Simulation summary

We ran r2SCAN on S_{O}-H_{i} in B4 ZnO (charge +1) and found that its Bader partial charge q on one zinc atom lying 1.9 Å from the defect center is 1.13 e, its Bader partial charge q on one oxygen atom lying 2.1 Å from the defect center is -1.30 e, its Bader partial charge q on one zinc atom lying 2.5 Å from the defect center is 1.28 e, its average partial charge from Bader analysis of 2 zinc atoms 2.6 Å away from the defect center is 1.20 e, its average partial charge from Bader analysis of 4 oxygen atoms 3.0 Å away from the defect center is -1.27 e and its Bader partial charge q on one zinc atom lying 3.3 Å from the defect center is 1.20 e.